Li$_{2}$HfCoP$_{2}$ (lithium hafnium cobalt phosphide) (P$\bar{4}$m2, No. 115)
functional: WC
density of states N(E) averaged over approximately E$_{F}$ ± 0.2 eV: 0.393 states/eV per atom
spin polarization near the Fermi level: -30.81 %
maximum atom-resolved spin moment: 0.724 μ_B

MgZn$_{5}$Te$_{6}$ (magnesium zinc telluride) (R3, No. 146)
functional: DFT (PBE)
remark: doubtful: it includes the strain energy of another functional's geometry
enthalpy of formation: -0.52 eV atom⁻¹

CsNa$_{7}$Co$_{2}$O$_{6}$ (cesium sodium cobalt oxide) (C2/m, No. 12)
functional: DFT (r2SCAN)
maximum atom-resolved spin moment: 2.510 μ_B

BiTaO$_{4}$ (bismuth tantalum oxide) (I4$_{1}$/amd, No. 141), -2% [001] uniaxial strain
functional: DFT (PBEsol)
a-axis length: 7.502 angstrom
c-axis lattice parameter: 6.628 angstrom
crystallographic density D$_{x}$: 8.083 g/cm³
average nearest-neighbour interatomic distance: 1.939 angstrom
shortest O–X distance (X in the first shell): 1.852 angstrom
longest O–neighbour distance in the first coordination sphere: 1.852 angstrom
experiment: unstrained BiTaO4 (phase not stated): density = 9.149 g/cm³ (from XRD lattice parameters)

fluorite-type PtAl$_{2}$, biaxial ε$_{∥}$ = +2%, (001) plane
functional: MEAM (force field)
lowest zone-center optical phonon frequency (negative if imaginary): 294.5 1/cm

PtNiSi2 (Pmc21), -2% biaxial strain in the (010) plane
functional: DFT (PBEsol)
density of states N(E) averaged over approximately E$_{F}$ ± 0.2 eV: 0.261 states/eV per atom

Mg$_{2}$CdZn$_{3}$O$_{6}$ (magnesium cadmium zinc oxide) (Cm, No. 8), -0.75% [001] uniaxial strain
functional: DFT (PBEsol)
remark: doubtful: two programs disagree under PBEsol
reciprocal of the direction-averaged inverse hole effective mass: 0.777 mₑ

In3GaTeSe3 (P3m1)
functional: PET-OMat-S+D3(BJ) (machine-learned potential)
elastic constant C$_{44}$: 10.38 GPa

Ta$_{3}$WSe$_{8}$ (tantalum tungsten selenide) (Cmmm, No. 65)
functional: DFT (PBEsol)
cell volume per atom: 22.2 Å^3/atom

InB$_{5}$N$_{6}$ (P$\bar{6}$2m, No. 189)
functional: GFN1-xTB (tight binding)
remark: doubtful: it relaxed to a cell whose proportions differ from the given one's by over 8%
cell volume per atom: 12.1 Å^3/atom

CsLuC2O6 (C2/c), +2% uniaxial strain along [100]
functional: DFT (PBEsol)
remark: doubtful
reciprocal of the direction-averaged inverse hole effective mass: 2.617 mₑ

FeB-type YPt (Pnma, No. 62)
functional: DFT (PBEsol)
cell volume per atom: 21.4 Å^3/atom

intermetallic RhCo$_{3}$ (Pm$\bar{3}$m, No. 221)
functional: DFT (PBE)
density of states N(E) averaged over approximately E$_{F}$ ± 0.2 eV: 1.340 states/eV per atom
mean Fermi speed: 2.821 10⁵ m/s
spin polarization near the Fermi level: -53.76 %
G$_{VRH}$: 93.66 GPa
Young's modulus (Voigt–Reuss–Hill average): 242.9 GPa
elastic constant C$_{11}$: 269.2 GPa

Sr2FeH6 (Fm-3m)
functional: DFT (r2SCAN)
remark: without LO-TO splitting
highest phonon wavenumber at q = 0 (without LO–TO splitting): 1657 1/cm

InGa$_{2}$AlAs$_{4}$ (indium gallium aluminum arsenide) (R3m, No. 160)
functional: PET-MAD-S 1.6 (machine-learned potential)
cell volume per atom: 24.2 Å^3/atom

PtNi$_{3}$Ge$_{2}$Si$_{2}$ (P4mm, No. 99), under biaxial strain of -3% in the (001) plane, other dimensions fixed
functional: DFT (PBE)
density of states N(E) averaged over approximately E$_{F}$ ± 0.2 eV: 0.312 states/eV per atom
energy relative to the unstrained structure: 27.33 meV/atom
direction-averaged in-plane stress σ$_{ip}$ (positive for tension): -11.60 GPa

In2AlN3 (Cmc21), +2.25% biaxial strain in the (100) plane
functional: SevenNet-0 (machine-learned potential)
energy relative to the unstrained structure: 12.43 meV/atom
direction-averaged in-plane stress σ$_{ip}$ (positive for tension): 6.167 GPa

ordered Hf$_{0.75}$Zr$_{0.25}$O$_{2}$ (P$\bar{4}$3m, No. 215)
functional: PBE0
calculated VBM–CBM gap: 6.69 eV

intermetallic TaMo$_{2}$ (Fmmm, No. 69)
functional: PET-MAD-S 1.6 (machine-learned potential)
G$_{VRH}$: 85.52 GPa
Young's modulus (Voigt–Reuss–Hill average): 220.4 GPa
Poisson's ratio (Hill): 0.288
longitudinal wave speed c$_{L}$ in a polycrystal: 4.781 km/s
isotropic aggregate V$_{S}$: 2.607 km/s
Θ$_{D}$ (elastic): 340.7 K

Ta$_{9}$Co$_{2}$S$_{6}$ (tantalum cobalt sulfide) (P$\bar{6}$2m, No. 189), biaxial ε$_{∥}$ = +1.5%, (0001) plane
functional: DFT (PBE)
cell volume per atom: 18.3 Å^3/atom

Cd$_{2}$Ge (cadmium germanide) (Fm$\bar{3}$m, No. 225)
functional: DFT (PBEsol)
elastic constant C$_{44}$: 12.39 GPa
Poisson's ratio (Hill): 0.408
longitudinal wave speed c$_{L}$ in a polycrystal: 3.132 km/s
isotropic aggregate V$_{S}$: 1.234 km/s
Θ$_{D}$ (elastic): 147.2 K

CuAl$_{5}$Se$_{8}$ (copper aluminum selenide) (F$\bar{4}$3m, No. 216)
functional: DFT (PBEsol)
cell volume per atom: 20.7 Å^3/atom

PbGeSSe (Pmc2$_{1}$, No. 26)
functional: MACE-MPA-0 (machine-learned potential)
G$_{VRH}$: 13.60 GPa
Young's modulus (Voigt–Reuss–Hill average): 34.85 GPa
highest zone-center phonon frequency of the computed cell: 274.5 1/cm
Poisson's ratio (Hill): 0.281
longitudinal wave speed c$_{L}$ in a polycrystal: 2.668 km/s
isotropic aggregate V$_{S}$: 1.473 km/s

HgLi₄GeO₄ (C2/m), P = 6 GPa
functional: DFT (PBE)
cell volume per atom: 10.5 Å^3/atom

ordered Sn$_{0.5}$Si$_{0.5}$O$_{2}$ (C2, No. 5), +0.75% [010] uniaxial strain
functional: DFT (PBEsol)
a-axis length: 5.242 angstrom
length of lattice vector b: 9.381 angstrom
c-axis lattice parameter: 8.876 angstrom
crystallographic density D$_{x}$: 3.208 g/cm³
average nearest-neighbour interatomic distance: 1.700 angstrom
shortest Sn–X distance (X in the first shell): 1.917 angstrom

ordered Mo$_{0.375}$W$_{0.625}$N (C2/m, No. 12)
functional: MACE-MPA-0 (machine-learned potential)
cell volume per atom: 9.9 Å^3/atom

intermetallic Sc$_{2}$ZnPb (P4/mmm, No. 123)
functional: PET-OMat-S (machine-learned potential)
G$_{VRH}$: 19.47 GPa
Young's modulus (Voigt–Reuss–Hill average): 53.17 GPa
elastic constant C$_{11}$: 76.63 GPa
elastic constant C$_{12}$: 64.24 GPa
elastic constant C$_{13}$: 59.36 GPa
elastic constant C$_{33}$: 73.38 GPa

beta-pyrochlore CsW$_{2}$O$_{6}$, biaxial ε$_{∥}$ = -4.5%, (001) plane
functional: DFT (PBEsol)
density of states N(E) averaged over approximately E$_{F}$ ± 0.4 eV: 0.480 states/eV per atom
energy relative to the unstrained structure: 51.99 meV/atom
direction-averaged in-plane stress σ$_{ip}$ (positive for tension): -12.24 GPa

GaAlInP$_{3}$ (gallium aluminum indium phosphide) (P3m1, No. 156), P3m1-type order, 50% pairs of dissimilar atoms
functional: PW91
remark: doubtful: it includes the strain energy of another functional's geometry
relative energy taking the P3m1 atomic ordering with 33% unlike-species pairs as zero: -7.701 meV/atom

ordered Sn$_{0.25}$Si$_{0.25}$Ge$_{0.5}$ (P$\bar{4}$m2, No. 115), +3.6% [001] uniaxial strain
functional: DFT (r2SCAN)
lowest zone-center optical phonon frequency (negative if imaginary): 54.98 1/cm

PbO (lead oxide), sheet
functional: HSE06@PBE
ionization energy: 5.75 eV

CsPbClBr2 (P4/mmm), -4.5% uniaxial strain along [100]
functional: PBE+D3(BJ)
reciprocal of the direction-averaged inverse hole effective mass: 0.135 mₑ
energy relative to the unstrained structure: 15.96 meV/atom
uniaxial normal stress (compression negative): -3.058 GPa